rhombohedral CdSnS3 (R-3) by PBEsol (remark: doubtful: the gap is so narrow that the bands may be inverted) -> hole eff. mass (directional harmonic avg.) 0.790 mₑ